Within hybrid DFT (HSE06), Al on C's site in 3C-SiC (F-43m) (charge +1, 2 unpaired electrons) (remark: rough, as its electronic state depends on the k-points) is found to have an on-site spring constant k_min of aluminum in the most compliant direction of 14.2 eV/Å², a middle eigenvalue of the on-site force-constant matrix of Al of 14.2 eV/Å² and an on-site IFC of Al (stiffest axis) of 23.5 eV/Å². Within DFT (PBEsol), In-site Al in bixbyite In2O3 (Ia-3, #206) (S6-symmetric In site, charge +2) (remark: rough, as an atom is too loosely held to be harmonic) is found to have an on-site spring constant k_min of aluminum in the most compliant direction of 8.2 eV/Å², a middle eigenvalue of the on-site force-constant matrix of Al of 17.8 eV/Å² and an on-site IFC of Al (stiffest axis) of 23.0 eV/Å².